Simulation summary

Q: What does scalar-relativistic MP2 give for an isolated neutral Al–Cs atom pair (lowest-lying state found, measured from the free-atom dissociation limit) (remark: not checked against measurements)?
A: The interaction energy ΔE$_{int}$ at 0.4 Å is 2457.6 eV, the interaction energy ΔE$_{int}$ at 0.8 Å is 307.7 eV, the interaction energy ΔE$_{int}$ at 0.9 Å is 202.2 eV, the interaction energy ΔE$_{int}$ at 1 Å is 139.2 eV, the interaction energy ΔE$_{int}$ at 1.1 Å is 98.96 eV and the interaction energy ΔE$_{int}$ at 1.2 Å is 71.33 eV.

Q: What does scalar-relativistic CCSD(T) give for an isolated neutral Rb–Os atom pair (lowest-lying state found, measured from the free-atom dissociation limit) (remark: not checked against measurements; lacks spin-orbit coupling, which matters here)?
A: The interaction energy ΔE$_{int}$ at 1.1 Å is 145.2 eV, the interaction energy ΔE$_{int}$ at 1.2 Å is 92.71 eV, the interaction energy ΔE$_{int}$ at 1.3 Å is 59.76 eV, the interaction energy ΔE$_{int}$ at 1.4 Å is 38.70 eV, the interaction energy ΔE$_{int}$ at 1.5 Å is 24.93 eV and the interaction energy ΔE$_{int}$ at 1.6 Å is 15.75 eV.